| crystal | space group | case | theory | result |
|---|---|---|---|---|
| La₂Cu₂GeSn | P6̄m2 | Ga(Ge) center, 1/4 substitution | r²SCAN | electronic DOS in a window of about ±0.4 eV centered on the Fermi energy 0.442 states/eV per atom |
| Co3GaAl3 | R-3m | neutral Ga-on-Co antisite, 28-atom cell | GGA-PBEsol | average displacement of first-nearest-neighbor atoms away from the defect site 0.092 angstrom; maximum host-atom displacement 0.110 angstrom |